First-principles data

crystal, space group, system, lab value, functional, remark, result
ordered MgSn0.5Si0.5P2, "I-4, No. 82", -, -, r2SCAN, -, band edge's slope at 300 K (valence edge at a fixed lattice) 0.23 meV/K; band edge's zero point shift (valence edge at a fixed lattice) 50 meV; band edge's shift at 300 K (valence edge at a fixed lattice) 96 meV
HfS2, "P6_3/mmc, No. 194", positive charge carriers (holes), -, r2SCAN with spin–orbit coupling, "The undoped crystal's own electrons and holes change the coefficient by 10 μV/K or more up to 10¹⁸ per cm³ at 900 K, and the second set's often at heavier doping and lower temperature too. Those values hang on the gap, and on giving electrons and holes the same relaxation time. r2SCAN usually makes a gap too narrow. HSE06 gives these bands a gap of 1.82 eV", Seebeck coefficient at 600 K (doping 1e+18 per cm³) 699 μV/K; Seebeck coefficient at 600 K (doping 1e+19 per cm³) 501 μV/K; Seebeck coefficient at 600 K (doping 1e+20 per cm³) 303 μV/K; Seebeck coefficient at 600 K (doping 1e+21 per cm³) 115 μV/K
perovskite FeTiO3, -, -, "FeTiO3 (ilmenite, R-3): refractive index 2.7 (at 589 nm, in the basal plane)", r2SCAN+U and HSE06, has imaginary modes, electronic permittivity 6.11; refractive index 2.47; birefringence 0.022; reflectance below the gap 0.180; electronic polarisability 7.63 Å³ per formula unit; highest polar longitudinal frequency 759 cm-1
Na2Co(SeO4)2·2H2O, "P-1, No. 2", -, -, r2SCAN+U and HSE06, -, strongest infrared line 3407 cm-1; strongest infrared line's intensity 4546 km/mol; total infrared intensity 14580 km/mol; highest polar longitudinal frequency 3471 cm-1